Crystal  Symmetry  Case  Functional  Result  lab value
zircon-type LuAsO<sub>4</sub>  -  -  HSE06 with spin-orbit coupling where it matters, at 300 K  density-of-states mass of the electrons in HSE06 0.42 mₑ  -
BaBi<sub>2</sub>O<sub>6</sub>  P-31m, No. 162  -  HSE  computed band gap 3.0 eV  optical gap = 2.6 eV (diffuse reflectance)
KHf<sub>3</sub>N<sub>4</sub>  P6<sub>3</sub>mc, No. 186  no spin  r²SCAN  bulk modulus 161 GPa  -
Ta<sub>3</sub>Sn<sub>2</sub>C<sub>2</sub>  P6<sub>3</sub>/mmc, No. 194  -  r²SCAN  formation energy -0.4 eV per atom  -